{"compound": "amorphous SiO2 with a surface OH density of 4.1 nm⁻²", "system": "band of the bend of CH bonded to two C and Ru (the 4th highest in wavenumber of 4 such; 6 modes per cell) at the reacting site before the step O-H* + O-Ru(C5H5)* → (O)2Ru* + CpH (earlier: RuCp2 binds at O-H and loses Cp as CpH), in-plane cell area of 1.5 nm²", "method": "r2SCAN+rVV10", "remark": "such values missed their lab check in r2SCAN+rVV10; one small patch, and a learned potential made the glass", "harmonic wavenumber (intensity-weighted mean) [cm-1]": 848, "harmonic wavenumber with D in place of H [cm-1]": 662}
{"compound": "silicon (001) (clean, 2x1 reconstruction)", "system": "band of the symmetric Si-H stretch of SiH2 bonded to Cl and Ge (one mode per cell) at the reacting site after the step SiH3Cl(g) → SiH2Cl* + H* (at neighbouring atoms of two dimers in one row (bare Si and bare Ge)), in-plane cell area of 2.4 nm²", "method": "GGA-PBEsol", "remark": "the product may have lower forms", "harmonic wavenumber [cm-1]": 2140}
{"compound": "hydroxylated m-HfO2(001) surface at a bridging OH coverage of 7.6 nm⁻²", "system": "band of the O-H stretch of OH bonded to two Hf (the lower in wavenumber of 2 such; one mode per cell) at the reacting site after the step O-H* + O-MoO2Cl* → (O)2MoO2* + HCl (earlier: MoO2Cl2 binds at O-H and loses Cl as HCl), in-plane cell area of 1.1 nm²", "method": "rev-vdW-DF2", "remark": "such values missed their lab check in r2SCAN+rVV10; the product may have lower forms", "harmonic wavenumber [cm-1]": 3684}
{"compound": "La2O3(0001) (hexagonal, hydroxylated, 10.0 OH/nm²)", "system": "gain peak (mostly the O-H stretch of weakly hydrogen-bonded OH bonded to three La) in the infrared difference spectrum (after less before, reacting groups only, field normal to the surface, 20 cm-1 line width) of the step O-H* + SiMe3(NMe2) → O-SiMe3* + HNMe2, in-plane cell area of 1.2 nm²", "method": "r2SCAN+rVV10", "remark": "such values missed their lab check in r2SCAN+rVV10; one of several forms of this termination; the product may have lower forms", "harmonic wavenumber [cm-1]": 3784}
{"compound": "(0001) surface of β-Si3N4 bearing 6.0 NH2 and 6.0 NH per square nanometer", "system": "band of the rock of NH2 bonded to Si (mixed with the Si-N stretch of NH2 bonded to Si; the higher in wavenumber of 2 such; 4 modes per cell) at the reacting site after the step N-H* + MoF6 → N-MoF5* + HF, in-plane cell area of 1.5 nm²", "method": "rev-vdW-DF2", "remark": "such values missed their lab check in r2SCAN+rVV10; other bonds also changed, which the equation doesn't show; the product may have lower forms", "harmonic wavenumber (intensity-weighted mean) [cm-1]": 879}
{"compound": "m-ZrO2", "system": "defect pair of Sr at the Zr position and C at the O position, charge -2, at a 4-fold site of O, C1 symmetry, local vibrational mode: the only one, an asymmetric Zr-C-Zr stretch", "method": "r²SCAN", "remark": "its lab check passed, but had no case like this; the structure may be metastable in r2SCAN", "harmonic wavenumber [cm-1]": 877, "harmonic wavenumber (¹³C in place of ¹²C at the defect's C) [cm-1]": 850}
{"compound": "clean (110) surface of tungsten", "system": "band of the antisymmetric N-C stretch of CH3 bonded to N (mixed with the rock of CH3 bonded to N; the higher in wavenumber of 2 such; one mode per cell) at the reacting site after the step SiMe3(NMe2) → SiMe3* + NMe2*, in-plane cell area of 1.1 nm²", "method": "rev-vdW-DF2", "remark": "such values missed their lab check in r2SCAN+rVV10; the product may have lower forms", "harmonic wavenumber [cm-1]": 1071}
{"compound": "cubic Sc2O3", "space_group": "Ia-3, #206", "system": "defect pair of N at the O position and Mg at the Sc position, charge +3, C1 symmetry, local vibrational mode: the 2nd highest of 2, an asymmetric O-N-O stretch", "method": "r²SCAN", "remark": "its lab check passed, but had no case like this", "harmonic wavenumber [cm-1]": 909, "harmonic wavenumber (¹⁵N in place of ¹⁴N at the defect's N) [cm-1]": 891, "harmonic wavenumber (¹⁸O in place of ¹⁶O at an O 1.39 Å from the defect's N) [cm-1]": 894}
{"compound": "hydroxylated MgO(111), with 13.1 bridging OH per nm²", "system": "band of the C-H stretch of CH3 bonded to N (the highest in wavenumber of 3 such; 3 modes per cell) at the reacting site after the step O-H* + Hf(NMe2)4 → O-Hf(NMe2)3* + HNMe2, 0.9 nm² cell", "method": "r2SCAN+rVV10", "remark": "such values missed their lab check in r2SCAN+rVV10; the product may have lower forms", "harmonic wavenumber (intensity-weighted mean) [cm-1]": 3072, "anharmonic wavenumber (Morse estimate) [cm-1]": 2944, "harmonic wavenumber with D in place of H [cm-1]": 2268}
{"compound": "zinc-blende CdTe", "space_group": "F-43m", "system": "In on Cd's site next to P on Te's site, charge 0, C3v symmetry, local vibrational mode: the 2nd highest of 2, 2-fold degenerate", "method": "HSE06 at r2SCAN's lattice", "harmonic wavenumber (64-site cell, one k-point) [cm-1]": 291}
{"compound": "tetragonal TiSrO3", "space_group": "I4/mcm, #140", "system": "defect pair of a H interstitial and Na at the Sr position, charge 0, C1 but nearly Cs symmetry, local vibrational mode: the only one, mainly a stretch of O-H", "method": "r²SCAN", "remark": "the perfect host has unstable modes in r2SCAN", "harmonic wavenumber [cm-1]": 3744, "harmonic wavenumber (D in place of the defect's H) [cm-1]": 2723, "harmonic wavenumber (¹⁸O in place of ¹⁶O at an O 0.96 Å from the defect's H) [cm-1]": 3733}
{"compound": "clean (110) surface of molybdenum", "system": "band of the rock of CH3 bonded to Si (mixed with the rock of CH3 bonded to Mo and Si; the higher in wavenumber of 2 such; one mode per cell) at the reacting site before the step Cl* + SiMe3* → SiMe3Cl (earlier: SiMe3Cl dissociates at its bond to Cl), in-plane cell area of 1.1 nm²", "method": "rev-vdW-DF2", "remark": "such values missed their lab check in r2SCAN+rVV10", "harmonic wavenumber [cm-1]": 800}
{"compound": "hydroxyl-covered (0001) face of alpha-Al2O3 with 15.3 bridged OH groups/nm²", "system": "band of the symmetric Mo-Cl stretch of Cl bonded to Mo (mixed with the motion of the slab's own bonds; one mode per cell) at the reacting site before the step O-MoCl4* + H2O → O-MoCl3(OH)* + HCl (earlier: MoCl5 binds at O-H and loses Cl as HCl), in-plane cell area of 1.4 nm²", "method": "GGA-PBEsol", "remark": "such values missed their lab check in r2SCAN+rVV10; less sure, as it couples to atoms that were held", "harmonic wavenumber [cm-1]": 357}
{"compound": "InP", "system": "defect pair of O at the P position and Mg at the In position, charge 0, C3v symmetry, local vibrational mode: the highest of 4, shared by the defect's Mg and O", "method": "PBEsol at r2SCAN's lattice", "remark": "may lie within the host's longitudinal optical band", "harmonic wavenumber (64-site cell, one k-point) [cm-1]": 355}
{"compound": "zinc-blende GaP", "space_group": "F-43m", "system": "Mg on Ga's site next to N on P's site, charge -1, C3v symmetry, local vibrational mode: the highest of 3, 2-fold degenerate", "method": "HSE06 at r2SCAN's lattice", "harmonic wavenumber (64-site cell, one k-point) [cm-1]": 531}
{"compound": "GaN", "system": "defect pair of a F interstitial and O at the N position, charge 0, Cs symmetry, local vibrational mode: the 2nd highest of 5, mostly of atoms other than the defect's O and F", "method": "RPBE at r2SCAN's lattice", "remark": "may lie within the host's longitudinal optical band", "harmonic wavenumber (72-site cell, one k-point) [cm-1]": 764}
{"compound": "cubic Y2O3", "system": "defect pair of a H interstitial and an Y vacancy, charge -2, C1 symmetry, local vibrational mode: the 3rd highest of 3 found about its light atoms, a bend or wag of H across its bond to O", "method": "r²SCAN", "remark": "its lab check passed, but had no case like this", "harmonic wavenumber [cm-1]": 658, "harmonic wavenumber (¹⁸O in place of ¹⁶O at a nearby O) [cm-1]": 654}
{"compound": "clean (111) surface of iridium", "system": "band of the symmetric C-H stretch of CH3 bonded to Si (3 modes per cell) at the reacting site before the step Cl* + SiMe3* → SiMe3Cl (earlier: SiMe3Cl dissociates at its bond to Cl), in-plane cell area of 1.0 nm²", "method": "r2SCAN+rVV10", "remark": "such values missed their lab check in r2SCAN+rVV10", "harmonic wavenumber (intensity-weighted mean) [cm-1]": 2977, "anharmonic wavenumber (Morse estimate) [cm-1]": 2846, "harmonic wavenumber with D in place of H [cm-1]": 2137}
{"compound": "amorphous InGaZnO4 with no adsorbates", "system": "band of the antisymmetric C-H stretch of CH3 bonded to two Zn (the higher in wavenumber of 2 such; one mode per cell) at the reacting site after the step AlMe2* → AlMe* + Me* (earlier: AlMe3 monomer dissociates at its bond to Me), in-plane cell area of 1.2 nm²", "method": "r2SCAN+rVV10", "remark": "such values missed their lab check in r2SCAN+rVV10; one small patch, and a learned potential made the glass; the product may have lower forms", "harmonic wavenumber [cm-1]": 3099, "anharmonic wavenumber (Morse estimate) [cm-1]": 2971, "harmonic wavenumber with D in place of H [cm-1]": 2292}
{"compound": "4H-SiC", "space_group": "P6_3mc, #186", "system": "defect pair of Si on the C site and S at the C position, 4H polytype, charge 0, C1 symmetry, local vibrational mode: the 3rd highest of 3, in a phonon gap", "method": "HSE06 at r2SCAN's lattice", "remark": "its lab check passed, but had no case like this", "harmonic wavenumber [cm-1]": 654}
{"compound": "bare rutile SnO2(110)", "system": "band of the Mo-O stretch of O bonded to Mo (one mode per cell) at the reacting site after the step MoO2Cl2 → MoO2Cl* + Cl*, 1.3 nm² cell", "method": "rev-vdW-DF2", "remark": "such values missed their lab check in r2SCAN+rVV10; the product may have lower forms", "harmonic wavenumber [cm-1]": 1010}
{"compound": "clean (0001) surface of ruthenium", "system": "band of the skeletal bend at N bonded to two C and two Ru (mixed with the skeletal bend at Ru bonded to N and 9 Ru; the 3rd highest in wavenumber of 3 such; one mode per cell) at the reacting site before the step NMe2* → NMe* + CH3* (earlier: NMe2 is adsorbed alone), in-plane cell area of 1.0 nm²", "method": "rev-vdW-DF2", "remark": "such values missed their lab check in r2SCAN+rVV10", "harmonic wavenumber [cm-1]": 293}